cubic PbSrSn2O6 (space group Fm-3m, #225)
functional: PBE
lowest optical phonon at the zone centre (negative if imaginary): -174.7 cm⁻¹

trigonal LaAlO3 (space group P3m1, #156)
functional: PBE+D3(BJ)
lowest optical phonon at the zone centre (negative if imaginary): 109.8 cm⁻¹

In3GaTe4 (space group I-42m)
functional: PET-MAD-S 1.6 (machine-learned potential)
lowest optical phonon at the zone centre (negative if imaginary): -32.49 cm⁻¹

trigonal ordered Ga0.5Al0.5As (space group P3m1, #156)
functional: PBE
lowest optical phonon at the zone centre (negative if imaginary): 63.32 cm⁻¹

orthorhombic ordered W0.75Mo0.25O3 (space group Pmm2, #25), -1.6% biaxial strain in the (001) plane
functional: PBEsol
lowest optical phonon at the zone centre (negative if imaginary): -170.3 cm⁻¹

rhombohedral ordered Mg0.5Zn0.5O (space group R-3m, #166), -1% uniaxial strain along [0001]
functional: PBEsol
lowest optical phonon at the zone centre (negative if imaginary): 171.5 cm⁻¹
mean electronic relative permittivity: 4.021

cubic LaSi2 (space group P4132, #213)
functional: r2SCAN
lowest optical phonon at the zone centre (negative if imaginary): 44.58 cm⁻¹

PtNiAl2 (space group P4/mmm), +3.38% shear strain between [010] and [001]
functional: CHGNet 0.3.0 (machine-learned potential)
lowest optical phonon at the zone centre (negative if imaginary): 83.04 cm⁻¹

rhombohedral BiSb (space group R3m, #160), +1.5% biaxial strain in the (11-20) plane
functional: PET-OMat-S (machine-learned potential)
lowest optical phonon at the zone centre (negative if imaginary): 99.62 cm⁻¹

MoTe2, sheet, +1% biaxial strain in its plane
functional: Stillinger-Weber (force field)
lowest optical phonon at the zone centre (negative if imaginary): 116.9 cm⁻¹

rhombohedral ordered Si0.5Ge0.5 (space group R-3m, #166), +1% uniaxial strain along [11-20]
functional: PBEsol
lowest optical phonon at the zone centre (negative if imaginary): 79.63 cm⁻¹

monoclinic Co10Rh5Ni (space group Pm, #6)
functional: PET-OMat-S (machine-learned potential)
lowest optical phonon at the zone centre (negative if imaginary): 97.54 cm⁻¹